Calculated properties

Ni4Al (I4/m, #87) by r2SCAN -> permittivity at 633 nm (ε1) -11, permittivity at 633 nm (ε2) 20
K2AtBr5 (P-1, #2) by r2SCAN+rVV10 shifted to the HSE06 gap -> refractive index at 589 nm (at 49° from a) 1.66, refractive index at 589 nm (at 34° from c) 2.26, refractive index at 589 nm (at 41° from a) 3.41
Co4Ga3Ge (P4/mmm) by r2SCAN -> magnetisation 0.20 T, spin polarisation at Fermi level 10 %
V4CoPt5 (Pmmm, #47) by r2SCAN -> calculated band gap 0.0 eV
Y2Sc2CSb2 (I4/mmm, #139) by r2SCAN -> permittivity at 633 nm (ε1) 5.5, permittivity at 633 nm (ε2) 8.1
Ca5Mg2Ga (Pbam, #55) by r2SCAN -> mean Bader charge (Ca) 1.17 e, mean Bader charge (Mg) -1.71 e, mean Bader charge (Ga) -2.45 e
C30H28O4S4 (P-1, #2) by r2SCAN+SOC -> valence spin splitting 0.00 meV, valence spin splitting coefficient α 0.00 eV Å, conduction spin splitting 0.00 meV, conduction spin splitting coefficient α 0.00 eV Å
CaAg2InCl8 (P2/m, #10) by HSE06 -> sizes of the largest moments within atomic spheres (Ag) 0.21 μB, sizes of the largest moments within atomic spheres (Cl) 0.14 μB
C10H18OS4 (P21, #4) by r2SCAN+rVV10 shifted to the HSE06 gap -> refractive index at long wavelengths 1.73, electronic permittivity 3.01, refractive index at 589 nm 1.76, birefringence at long wavelengths 0.085, birefringence at 589 nm 0.090, Abbe number 42
Ba2CoSi2O7 (P-421m) by r2SCAN+U -> bulk over shear modulus 2.30, longitudinal sound speed 5.68 km/s, transverse sound speed 2.98 km/s, mean sound speed 3.33 km/s, Debye temperature 400 K, minimum lattice thermal conductivity 1.1 W/(m K)
CdNiF4 (Cmmm) by r2SCAN+U -> distance to the next valence band of its spin 0.24 eV
AuIn5Se8 (C2) by HSE06 -> calculated least direct gap 0.73 eV, calculated band gap with spin-orbit coupling 0.68 eV, calculated least direct gap with spin-orbit coupling 0.68 eV
Cm2SiAt2 (P-3m1, #164) by r2SCAN+rVV10 -> calculated whole band gap of the insulating spin 1.00 eV
Ba2BiAmO6 (C2/m, #12) by r2SCAN -> mean Bader basin volume (Ba) 24.1 Å³, mean Bader basin volume (Bi) 16.2 Å³, mean Bader basin volume (Am) 14.5 Å³, mean Bader basin volume (O) 14.8 Å³
Zr2FeCo6 (C2/m) by HSE06 -> calculated band gap 0.0 eV
CrCoRh6 (P4/mmm, #123) by r2SCAN -> plasma frequency 5.67 eV, rms Fermi velocity 4.28 ×10⁵ m/s, resistivity times mean free path 7.05 ×10⁻¹⁶ Ω m², lowest plasma frequency 5.66 eV, highest plasma frequency 5.67 eV, resistivity times mean free path along best axis 6.94 ×10⁻¹⁶ Ω m²
FeZrSbO6 (P312) by r2SCAN+U -> electrons per atom (filled shells, Fe 3d) 5.6, band centre from the valence band top (filled shells, Fe 3d) -5.61 eV, electrons per atom (filled shells, Zr 4d) 1.6, band centre from the valence band top (filled shells, Zr 4d) -3.38 eV, electrons per atom (filled shells, Sb 5s) 0.7, band centre from the valence band top (filled shells, Sb 5s) -8.00 eV
Bi2ZnO6 (P42/mnm, #136) by r2SCAN -> volume 13 Å³/atom
K3Na3VCl8 (R-3m, #166) by r2SCAN+U+rVV10 shifted to the HSE06 gap -> onset of direct absorption at 1 per μm 6.52 eV, calculated onset above band gap 2.36 eV, onset of direct absorption at 10 per μm 6.92 eV, direct absorption at 589 nm 0.00 per μm, efficiency of an ideal solar cell 0.5 μm thick by direct absorption 0.0 %
HfTi4N4 (I4/m, #87) by r2SCAN -> bulk modulus 247 GPa
Nb4ZnC2S (P-6m2) by r2SCAN -> calculated band gap 0.0 eV
MgIr2Zn (C2/m) by r2SCAN -> bulk modulus 184 GPa
magnesium sulfide (P63mc, #186) by r2SCAN -> mean Bader charge (Mg) 1.68 e, mean Bader charge (S) -1.68 e
TiF3 (Cmmm) by r2SCAN+U -> bulk modulus 106 GPa